We ran r²SCAN on the (100) surface of VMnCoGa (space group P-43m) and found that its surface energy σ is 2.07 J m⁻².

We ran DD-r2SCANH with spin-orbit coupling on BaCdSe2 (space group Pnma) and found that its DD-r²SCANH E_g(min. direct) − E_g(fundamental) is 0.00 eV.

When Fe7Ni3 (space group C2/m) is calculated with r²SCAN, the mean atomic volume is 11.5 Å3/atom.

We ran r²SCAN on LuTa3O9 (space group P21/m) and found that its r2SCAN electronic dielectric constant is 4.91.

We ran LDA on Zr3InN (space group Cmcm) and found that its mean atomic volume is 17.6 Å3/atom.

When SrNH (space group Pnma) is calculated with derived from HSE06, and from the study of self-trapping (r2SCAN, with the carrier's self-interaction removed), the theoretical band-gap energy reduced by the depth of the small hole polaron level is 2.26 eV.

When the (001) surface of AgMg2AlTe4 (space group I-42m) is calculated with r2SCAN+rVV10, the surface energy σ is 0.53 J m⁻².

When Hg3In2Se6 (space group C2) is calculated with HSE06, the theoretical VBM–CBM gap is 1.09 eV.